Simulation summary

CsPb2F7 [Cmmm] by r2SCAN => unscreened Drude plasma frequency ħω_p 2.43 eV, minimum unscreened plasma energy over polarizations 1.59 eV, lowest plasmon excitation energy 2.02 eV, interband transition threshold 4.64 eV, transparency bandwidth above the plasmon resonance 2.62 eV, absorptance averaged over the solar spectrum in the opaque limit 68 %
AgCrZrS₄ [Cm] by r2SCAN => electron effective mass 0.80 m₀
Sr₂Pd₄GaSn₃ [P4̄m2] by r2SCAN => C11 118 GPa, C12 47.0 GPa, C13 75.9 GPa, C33 106 GPa, C66 15.1 GPa
YIrB₄ [Cmmm] by r2SCAN => dip position in the reflection spectrum 630 nm, minimum reflectance of the dip 32 %